- NaBC in P-6m2: HSE06 (remark: doubtful: it includes the strain energy of another functional's geometry) formation energy -0.1 eV per atom
- LaZn3Ge in I4mm: r2SCAN (remark: doubtful: it includes the strain energy of another functional's geometry) formation energy -0.5 eV per atom